Simulation summary

Crystal  Case  Functional  Remark  Result
free-standing (01-11) film of 6 cation layers cut from hexagonal (P-3m1) La2O3  indexed on a 3.9 × 3.9 × 6.1 Å cell, 2×1 cell, with 5 HF taken up on each face per 55 Å² cell  r2SCAN+rVV10  not checked against measurements  mean bond length of F bound to 2 cations (at the surface) 2.38 Å; mean Bader charge of F bound to 2 cations (at the surface) -0.80 e; mean bond length of F bound to 5 cations (at the surface) 2.73 Å; mean Bader charge of F bound to 5 cations (at the surface) -0.84 e; mean bond length of O bound to 4 cations (at the surface) 2.46 Å; mean Bader charge of O bound to 4 cations (at the surface) -1.36 e
a free-standing (001) film of 6 cation layers cut from polar orthorhombic (Pca21) HfO2  polar axis c, with 1 × (F⁻ added on the positive face and O replaced by F on the negative face) per 26 Å² cell  r2SCAN+rVV10  not checked against measurements  mean bond length of F bound to 2 cations (at the polarization's negative face) 2.13 Å; mean Bader charge of F bound to 2 cations (at the polarization's negative face) -0.76 e; mean bond length of O bound to 2 cations (at the polarization's negative face) 1.98 Å; mean Bader charge of O bound to 2 cations (at the polarization's negative face) -1.21 e; mean bond length of O bound to 3 cations (at the polarization's negative face) 2.16 Å; mean Bader charge of O bound to 3 cations (at the polarization's negative face) -1.35 e
freestanding (011)-oriented ZrO₂ thin film 4 cation layers thick, cut from the ferroelectric orthorhombic Pca2_1 phase  polar axis c, with 1 × (F⁻ added on the positive face and O replaced by F on the negative face) per 38 Å² cell  r2SCAN+rVV10  not checked against measurements  mean bond length of F bound to 2 cations (at the polarization's negative face) 2.22 Å; mean Bader charge of F bound to 2 cations (at the polarization's negative face) -0.80 e; mean bond length of O bound to 2 cations (at the polarization's negative face) 2.01 Å; mean Bader charge of O bound to 2 cations (at the polarization's negative face) -1.26 e; mean bond length of O bound to 3 cations (at the polarization's negative face) 2.13 Å; mean Bader charge of O bound to 3 cations (at the polarization's negative face) -1.31 e
freestanding (001)-oriented Hf₀.₅Zr₀.₅O₂ thin film 6 cation layers thick, cut from the ferroelectric orthorhombic Pca2_1 phase  polar axis c, Hf and Zr in alternate planes, with 2 HF taken up on each face per 26 Å² cell, faces named by its polarization as cut  r2SCAN+rVV10  not checked against measurements; the film left that phase as it relaxed, and what it became depends on the search  mean bond length of F bound to 2 cations (at the polarization's positive face) 2.15 Å; mean Bader charge of F bound to 2 cations (at the polarization's positive face) -0.78 e; mean bond length of O bound to 3 cations (at the polarization's positive face) 2.07 Å; mean Bader charge of O bound to 3 cations (at the polarization's positive face) -1.29 e; mean bond length of OH bound to 2 cations (at the polarization's positive face) 2.15 Å; mean Bader charge of OH bound to 2 cations (at the polarization's positive face) -0.65 e